Calculated properties

According to optB88-vdW, cubic HfV2O7 (space group Pa-3) ((111)-plane biaxial strain: +2.4%) has a theoretical energy band gap of 2.51 eV.